A Zn atom (bonded to 3 O; to 4 O without the defect; 2.50 Å from the defect) at an O vacancy holding two H (charge 0; as two H on metals; the missing O was bonded to 2 In and 1 Zn; nearest metals In at 2.1 Å, In at 2.5 Å, Zn at 2.5 Å, Zn at 2.6 Å and Zn at 3.7 Å) in low-density a-InGaZnO4 (ρ = 4.75 g/cm³) was studied in HSE06 on r2SCAN geometries (remark: such values missed their lab check; a learned potential made the glass), where its ⁶⁷Zn quadrupolar coupling constant C_Q equals 58.4 MHz.